formula; symmetry; system; method; mean Pt 4f7/2 core-level binding energy from core-hole calculations [eV]; largest Pt 4f7/2 core-level shift between any two sites [eV]
Cs-Pt compound Cs3Pt; Pnma, no. 62; element: Pt; r²SCAN, with a core hole; 70.48; 0.00